Computed values

When Cs3ScSb2 [Ibam] is calculated with DFT-HSE06, the theoretical band gap Eg is 1.32 eV.
We ran DFT-r2SCAN on CoNiRh [Imm2, orthorhombic] and found that its absolute value of eQV_zz/h at the nickel nucleus is 6.55 MHz, its frequency of the uppermost Ni NQR line is 3.29 MHz, its principal component of the electric field gradient at the rhodium site is -1.72 ×10²¹ V/m² and its rhodium electric field gradient (EFG) asymmetry parameter is 0.90.
We ran DFT-r2SCAN on Y8AgIn3 [P63mc, hexagonal] and found that its orbital-resolved DOS at EF for Y 4d (eV⁻¹ per Y atom) is 0.95, its orbital-resolved DOS at EF for Ag 4d (eV⁻¹ per Ag atom) is 0.12, its orbital-resolved DOS at EF for In 5s (eV⁻¹ per In atom) is 0.016 and its orbital-resolved DOS at EF for In 5p (eV⁻¹ per In atom) is 0.24.
When Tl4Dy3BiS8 [R-3m] is calculated with r2SCAN+rVV10 shifted to the HSE06 gap, the index of refraction at 589 nm for light polarized perpendicular to the c-axis is 3.14 and the n (E ∥ c, λ = 589 nm) is 3.20.
We ran DFT-HSE06 on CoPd3O6 [Cmmm, orthorhombic] and found that its theoretical band gap Eg is 1.27 eV.
We ran r2SCAN+rVV10 on Cs2RbPdO2 [Pnnm, orthorhombic] and found that its CBM effective mass is 12.00 m₀.
When the Mössbauer signal from 121Sb nuclei in Sr2Ir3CuSb4 [P-4m2, tetragonal] is calculated with DFT-r2SCAN, the site-averaged isomer shift δIS (rel. to InSb) is 1.85 mm/s.
When La3Ir2Cu2Si4 [Immm] is calculated with DFT-r2SCAN, the formation enthalpy is -0.88 eV atom⁻¹.
When Ti6IrGa3 [P21/m, monoclinic] is calculated with DFT-r2SCAN, the electronic density of states at the Fermi level N(EF) is 0.53 per eV per atom.
When Sc3InGa2 [P4/mmm, tetragonal] is calculated with DFT-r2SCAN, the number of electrons in occupied 3d states per Sc atom is 1.9, the occupied Sc 3d band center relative to the Fermi level is -1.70 eV, the number of electrons in occupied 5s states per In atom is 1.1, the occupied In 5s band center relative to the Fermi level is -5.94 eV, the number of electrons in occupied 5p states per In atom is 2.4 and the occupied In 5p band center relative to the Fermi level is -2.65 eV.
When Rb2TlNbS4 [I-4, tetragonal] is calculated with DFT-HSE06, the theoretical band gap Eg is 2.26 eV.
When MgCrVS4 [Imma, orthorhombic] is calculated with DFT-r2SCAN, the electron effective mass along a is 1.1 m₀, the electron effective mass along b is 1.4 m₀ and the electron effective mass along the c axis is 1.5 m₀.
We ran r2SCAN+U on Rb4CuSi2O7 [P-1] and found that its largest sphere-integrated spin magnetic moment is 0.63 μB.
We ran DFT-r2SCAN on Sc4Ir3Pt [P4/mmm, tetragonal] and found that its bandwidth of hyperbolic dispersion is 0.00 eV and its mean imaginary part of the interband dielectric function from 800 to 2500 nm is 46.
When elpasolite Cs2NaLaBr6 [Fm-3m] is calculated with r2SCAN+rVV10, the principal component of the electric field gradient at the cesium site is 0.00 ×10²¹ V/m², the principal component of the electric field gradient at the sodium site is 0.00 ×10²¹ V/m², the principal component of the electric field gradient at the lanthanum site is 0.00 ×10²¹ V/m², the principal component of the electric field gradient at the bromine site is 3.81 ×10²¹ V/m², the bromine electric field gradient (EFG) asymmetry parameter is 0.00 and the absolute value of eQV_zz/h at the bromine nucleus is 28.4 MHz.
When KNOF2 [Pnma] is calculated with DFT-r2SCAN, the hull distance is 0.0 meV/atom, the atomization energy per atom is 3.51 eV atom⁻¹ and the density ρ is 2.27 g/cm^3.